First-principles data

Cd2Hg2Te3S (P1, #1) / Stillinger-Weber (force field) / energy of mixing from CdHgS2 and CdHgTe2 in the I-42d structure: 14.26 meV/atom